## hydroxylated monoclinic ZrO<sub>2</sub>(-111) with 4.5 bridging OH nm⁻², reaction O-H* + Hf(NMe2)4 → O-Hf(NMe2)3* + HNMe2 (Hf(NMe2)4 = tetrakis(dimethylamido)hafnium), 1.33 nm² of surface per supercell
optB88-vdW//r²SCAN+rVV10 results
remark: not checked against measurements
reaction energy between isolated reactants and isolated products: -3.00 eV

## silicon (111) surface, initially bare with a (2×2) adatom and rest-atom structure, with 3.9 × 10¹⁴ H atoms/cm² adsorbed, periodic surface cell, 1.53 nm² in area
r²SCAN+rVV10 results
Bader charge state (average net charge) of newly added H attached to 1 Si: -0.67 e
mean H-Si bond length for added hydrogen bonded to 1 Si: 1.497 angstrom

## SiO<sub>2</sub>(101)-supported Ir_5 (α-cristobalite phase, 2.4 –OSiMe3 and 2.4 –OH per nm² of surface), most stable horizontal arrangement
r²SCAN+rVV10 results
remark: may include a change of the surface itself; an atom lies within the surface; the flat form isn't level
shortest Ir-Ir internuclear distance in the cluster: 2.31 angstrom
d<sub>min</sub> to surface H: 1.72 angstrom
Q<sub>Bader</sub> of the cluster: 0.04 e
total Hirshfeld spin moment of the cluster: 2.9 μB
cluster/support interaction energy with the isolated cluster kept at its adsorbed geometry (positive for attraction): 2.69 eV

## ZrO<sub>2</sub>:(Ga,F) in the polar Pca2₁ phase, 3.12% cation-site Ga and 1.56% anion-site F, σ = 0, Zr<sub>31</sub>GaO<sub>63</sub>F SQS (one configuration), monodomain, direction 1 = longest axis, direction 3 = +P defined from the fluorite structure
DFT-r2SCAN results
remark: not checked against measurements
piezoelectric constant e<sub>33</sub>: -1.53 C/m²
piezoelectric constant e<sub>31</sub>: -2.14 C/m²
piezoelectric constant e<sub>32</sub>: -1.92 C/m²
piezoelectric constant e<sub>15</sub>: -0.38 C/m²
piezoelectric constant e<sub>24</sub>: 0.76 C/m²

## clean ruthenium (0001) surface, ordered monolayer of the alcohol C4H10O (R-OH → RO* + ½ H2, R = butyl), 4.54 × 10¹⁴ molecules/cm², 2 per cell
r²SCAN+rVV10 on rev-vdW-DF2 geometries results
remark: this kind of calculation missed its lab check; such changes were mostly too negative
Φ<sub>coated</sub> − Φ<sub>uncoated</sub>: -1.74 eV

## single Hf adatom on a free-standing pristine 1H-MoTe<sub>2</sub> monolayer
rev-vdW-DF2 on r²SCAN+rVV10 geometries results
remark: not checked against measurements; the top is a crossing of two electronic states; a trap on the path costs more to leave; assumes that the spin changes freely
ΔE‡ for passage through the sheet, relative to the landing site: 0.24 eV

## gas-phase ZnCl(NH<sub>2</sub>) fragmentation yielding ZnCl and NH<sub>2</sub>
ωB97M-V//ωB97X-D3(BJ) results
remark: not checked against measurements
bond cleavage energy at 0 K: 3.51 eV

## β-gallium sesquioxide [C2/m], substitutional nitrogen on the oxygen site, 3-fold O site (2 tetrahedral Ga neighbors), q = 0, 1 unpaired e⁻, orientational average
HSE06 (partly with r²SCAN force constants) + T-matrix and Boltzmann transport results
remark: the same calculation in r2SCAN missed its lab check; leaves out scattering by the defect's spin or reorientation
lattice thermal conductivity (LTC) with 1 × 10^17 defects/cm^3 at T = 300 K: 16.2 W/(m·K)
κ<sub>L</sub> at 300 K with 1 × 10¹⁸ defects/cm³: 16.2 W/(m·K)
κ<sub>lat</sub>(300 K) at a defect concentration of 1×10¹⁹ cm⁻³: 16.2 W/(m·K)
κ<sub>latt</sub>(300 K) at a defect concentration of 1×10²⁰ cm⁻³: 16.0 W/(m·K)
κ<sub>ph</sub> (T = 300 K, n<sub>def</sub> = 1 × 10²¹ cm⁻³): 14.5 W/(m·K)

## magnesium monoxide, substitutional boron on the oxygen site, q = +3, B relaxed into a vacancy–B_i-like complex, phonon–electron scattering omitted, n<sub>def</sub> = 1 × 10^20 cm^-3
PBEsol (partly with r²SCAN force constants) + T-matrix and Boltzmann transport results
remark: the same calculation in r2SCAN missed its lab check on dopants that give free carriers; the defect's scattering is probably a little low
lattice thermal conductivity at 300 K with defect scattering from force-constant changes only: 34.2 W/(m·K)

## 180° polarization domain wall on the (010) plane of orthorhombic Hf<sub>0.750</sub>Ce<sub>0.250</sub>O<sub>2</sub> (space group No. 29, Pca2_1), tetragonal component switched, polar layers matched across the boundary, locally orthorhombic Pbca, one sample of random alloy disorder on 168 sites
r²SCAN+rVV10 results
single-domain lattice parameter a: 5.308 angstrom
lattice constant b (of a single domain): 5.129 Å
monodomain lattice parameter c: 5.170 angstrom

## melt-quenched amorphous InGaZnO<sub>4</sub> (quench rate 3 K/ps), O atom (bonded to 1 In, 1 Ga and 1 Zn at 1.83 to 2.10 Å), defect-free, melt-quenched sample 8
LAK on r²SCAN geometries results
remark: such values missed their lab check; a learned potential made the glass
NQCC C_Q for ¹⁷O: 5.04 MHz

## LiHg<sub>3</sub> [P6<sub>3</sub>/mmc]
DFT-r2SCAN results
lattice constant a: 6.438 angstrom
c-axis lattice parameter: 4.795 angstrom
lab value: a = 6.25, c = 4.8 Å

## antipolar orthorhombic Pbca Hf<sub>0.5</sub>Zr<sub>0.5</sub>O<sub>2</sub> with a tellurium cation fraction of 3.12%, zero pressure, one Zr<sub>16</sub>Hf<sub>15</sub>TeO<sub>64</sub> SQS
r²SCAN+rVV10 results
effective number of nearest neighbors of O: 3.4
mean O bond length: 2.140 angstrom

## surface reaction CH<sub>3</sub>CH<sub>2</sub>CH<sub>3</sub>* → CH<sub>3</sub>CH<sub>2</sub>CH<sub>2</sub>* + H* on the Si-terminated IrSi(011) surface (axes b < a < c)
harmonic transition-state theory on rev-vdW-DF2 results
remark: this method missed its lab check on barriers
lg(k<sub>fwd</sub>/s⁻¹) at 200 °C: 1.7
lg(k<sub>fwd</sub>/s⁻¹) at 300 °C: 3.4
lg(k<sub>fwd</sub>/s⁻¹) at 400 °C: 4.6
log10 k<sub>b</sub> (s⁻¹ per site, unit coverages) at 300 °C: 0.4
common logarithm of the reaction probability per molecule striking the surface from the gas at 300 °C: -8.8

## β-Si<sub>3</sub>N<sub>4</sub>(0001) surface with 6.0 NH<sub>2</sub> and 6.0 NH groups per nm², Cl atom (in C2H6ClSi; bonded to Si; accepting an H bond from N) of the adsorbed product of the step N-H* + SiMe3Cl → N-SiMe2Cl* + CH4, adsorbed at a surface density of 0.67 × 10¹⁴ per cm²
HSE06 ΔSCF on r²SCAN+rVV10 geometries results
remark: its lab check passed, but had no case like this; the product may have lower forms
binding energy E<sub>b</sub> of the chlorine 2p3/2 level with respect to the vacuum level of the surface without adsorbates (calibrated to one measured line): 203.73 eV

## reaction Ta(CH3NCH2)(N(CH3)2)* → Ta(N(CH3)2)* + CH3NCH2* on Si-terminated TaSi2(10-12)
rev-vdW-DF2 results
remark: this method puts whole depositions too far uphill
ΔE of reaction with adsorbates at infinite separation: 0.10 eV

## aqueous cleavage of the Si-Si bond of SiH2(OH)-SiH2CH3 (a cluster model of carbon-doped silicon) by HF, extra explicit waters: 3, etchant: 1 M, mechanism: associative
B3LYP-D4/C-PCM results
remark: this method missed its lab check
Gibbs free energy increase at 25 °C between the two points that define the ωB97M-V barrier: 123.2 kJ/mol

## substitutional N on the O site in amorphous In-Ga-O (In:Ga = 3:1), in place of an O atom that had two Ga neighbors at 1.93 and 1.93 Å and one In neighbor at 2.13 Å
DD-PBE0 results
remark: a learned potential made the glass; not checked against measurements, and a related check on crystals missed; one site in one model
ΔE for filling V_O with ½N<sub>2</sub> (q = 0 → -1, E<sub>F</sub> = E<sub>CBM</sub>, negative if favorable): 0.45 eV
ΔE for filling V_O with ½N<sub>2</sub> (q = +2 → -1, E<sub>F</sub> = E<sub>CBM</sub>, negative if favorable): 0.92 eV

## Al2Ti [Cmmm], 0.2 at.% excess Al, with the a axis shorter than b
PBEsol + dilute-defect thermodynamics results
remark: the same calculation in r2SCAN missed its lab check on diffusion in compounds; a lower path may exist
effective diffusion activation energy parallel to b at 300 °C, divacancy mechanism, including formation and migration terms: 4.14 eV
Q<sub>eff</sub> for Ti interstitial-mediated diffusion, ∥ b, 300 °C (E<sub>f</sub> + E<sub>m</sub>): 6.78 eV

## a-InGaZnO (In:Ga:Zn = 5:1:3), Zn atom (bonded to 4 O; 2.79 Å from the defect) at an O vacancy (charge +2; the missing O was bonded to 2 In and 2 Zn; nearest metals Zn at 2.3 Å, In at 2.6 Å, Zn at 2.8 Å, In at 2.8 Å and Ga at 3.1 Å)
DFT-r2SCAN results
remark: not checked against measurements; a learned potential made the glass; includes a lasting rearrangement of the glass; without the cell's charged background, about 0.2 eV higher per unit of positive charge; with the core hole its sign may differ
initial-state Zn 1s core-level binding energy shift relative to the Zn average in the defect-free film: 0.42 eV
initial-state ΔBE(Zn 1s) vs. the same atom without the defect: 0.18 eV

## vacant O site in amorphous In–Ga–Zn oxide (In:Ga:Zn = 3:1:1), structure 5, 168 atoms per cell, E<sub>F</sub> = E<sub>C</sub>, μ = ½E(O<sub>2</sub>)
DFT-HSE06 results
remark: a learned potential made the glass; not checked against measurements; corrected for the glass's own relaxation
E<sub>f</sub> + E<sub>m</sub> (lowest formation energy, long-range migration barrier), q = +2: 2.97 eV

## rutile tin(IV) oxide [P4<sub>2</sub>/mnm], hydrogen interstitial, charge state +1, free-carrier scattering neglected, defect concentration 1 × 10²⁰ cm⁻³, T = 300 K, RTA
HSE06 (partly with r²SCAN force constants) + T-matrix and Boltzmann transport results
remark: the same calculation in r2SCAN missed its lab check on dopants that give free carriers; the defect's scattering is probably a little low
frequency at which the cumulative κ<sub>L</sub> reaches 50% of its total: 2.8 THz
phonon MFP Λ at κ<sub>cum</sub>/κ<sub>L</sub> = 50%: 82 nm

## bare W(110) surface, reaction W(CO)6 → W(CO)5* + CO* (dissociative adsorption), slab model with a 1.13 nm² lateral cell
transition-state theory on rev-vdW-DF2//r²SCAN+rVV10 results
remark: r2SCAN+rVV10 missed its lab check on barriers; a barrierless path may exist; a higher saddle may lie on the way; a lower path may exist; the saddle covers only a later part of the step
common logarithm of the rate constant in s⁻¹ for going from the path's initial state over the barrier at 100 °C: 9.7
common logarithm of the rate constant in s⁻¹ for going from the path's initial state over the barrier at 200 °C: 10.3
common logarithm of the rate constant in s⁻¹ for going from the path's initial state over the barrier at 300 °C: 10.8
common logarithm of the rate constant in s⁻¹ for going from the path's initial state over the barrier at 400 °C: 11.1

## gas-phase reaction V(SiH3)Cl3 → VCl3 + SiH3
a collision-limit estimate on ωB97M-V//PBE0-D3(BJ) results
remark: not checked against measurements; unsure, as CCSD(T) disagrees
log10 of the upper-bound first-order rate constant (s⁻¹) in the high-pressure limit at 200 °C: 3.2
log10 of the upper-bound first-order rate constant (s⁻¹) in the high-pressure limit at 300 °C: 5.7
log10 of the upper-bound first-order rate constant (s⁻¹) in the high-pressure limit at 400 °C: 7.5

## sinoite (disilicon dinitride oxide), vacancy on the oxygen sublattice, charge -1, spin 1/2, about C1 symmetry, nucleus: Si with 3 N at 1.79 to 1.83 Å and 1 Si at 2.38 Å, 2.38 Å from the atom with the most spin
DFT-HSE06 results
site spin magnetisation (Voronoi-cell integration): 0.262 electrons
l = 0 projected spin population in the atom's PAW sphere: 0.001 electrons
atomic p spin population ρ<sub>p</sub> (PAW sphere): 0.046 electrons
atomic d spin population ρ<sub>d</sub> (PAW sphere): 0.028 electrons

## gas-phase dissociative electron attachment e⁻ + GeCl2(NHMe2) → GeCl(NHMe2) + Cl⁻
PBE0-D3(BJ)//ωB97X-D3(BJ) results
remark: not checked against measurements
thermochemical threshold at 0 K: 0.63 eV

## net reaction IrH(PF<sub>3</sub>)<sub>4</sub>(g) + 2O<sub>2</sub>(g) = Ir(s) + 4POF<sub>3</sub>(g) + (1/2)H<sub>2</sub>(g)
RPBE//rev-vdW-DF2 results
remark: this method missed its lab check, putting depositions too far uphill
electronic energy change of the reaction, ΔE: -8.57 eV
reaction Gibbs energy at 200 °C with all gaseous species at partial pressures of 1 bar: -9.39 eV
reaction Gibbs energy at 300 °C with all gaseous species at partial pressures of 1 bar: -9.56 eV
reaction Gibbs energy at 400 °C with all gaseous species at partial pressures of 1 bar: -9.71 eV

## polar orthorhombic (Pca21) Hf0.5Zr0.5O2 with Cr on 12.5% of the cation sites and compensating vacancies on 3.12% of the O sites, stress-free, one quasi-random Hf14Zr14Cr4O62 cell
r²SCAN+rVV10 results
remark: not checked against measurements
B<sub>H</sub>: 191 GPa
isotropic aggregate shear modulus, (G<sub>V</sub> + G<sub>R</sub>)/2: 98 GPa

## gallium mononitride, germanium–oxygen defect pair (Ge<sub>Ga</sub>–O<sub>N</sub>), q = 0, point group Cs
HSE06 at r²SCAN's lattice results
average distance between the defect O atom and 3 neighboring Ga atoms: 1.886 angstrom

## a-InGaZnO (In:Ga:Zn = 1:2:1), In atom (neighbours O at 2.19, 2.19, 2.22, 2.25 and 2.31 Å; H at 1.75 Å; nearest metal Zn at 2.94 Å; 1.75 Å from the defect) at interstitial H (charge -1; as H on metal; nearest metals In at 1.8 Å, Ga at 2.2 Å, Ga at 2.7 Å, Zn at 3.1 Å and In at 3.1 Å)
LAK on r²SCAN geometries results
remark: such values missed their lab check, which had only other elements; a learned potential made the glass; usually not the lowest form at this charge
¹¹⁵In quadrupolar coupling constant C_Q: -323 MHz
EFG asymmetry parameter η: 0.21

## a-InGaZnO (In:Ga:Zn = 2:1:1), O atom (bonded to 1 In, 1 Ga and 1 Zn; 1.60 Å from the defect) at interstitial H (charge +1; as a hydroxyl; nearest metals Zn at 2.2 Å, Ga at 2.4 Å, Zn at 2.4 Å, In at 2.6 Å and In at 2.8 Å)
LAK on r²SCAN geometries results
remark: such values missed their lab check; a learned potential made the glass
NQCC C_Q for ¹⁷O: 3.12 MHz

## Cu at the Rh(111)/β-Si<sub>3</sub>N<sub>4</sub>(0001) coincidence interface, 1 solute per 1.56 nm², 25:3 surface unit cell match, twist angle 30°, Si<sub>3</sub>N<sub>4</sub> strain 2% and 2%
DFT-r2SCAN results
remark: this method missed its lab check; an idealized interface, with no sites tried inside the Si3N4; the host has moments that may be an artifact; may not be fully relaxed; includes a transfer of charge that parted faces wouldn't have
change in Griffith work of interfacial separation per solute atom (Rice-Wang, negative if embrittling), solute on the Si<sub>3</sub>N<sub>4</sub> fracture surface: 0.89 eV
change in interfacial work of separation ΔW<sub>sep</sub> per area, solute on the Si<sub>3</sub>N<sub>4</sub> side after fracture: 0.09 J/m²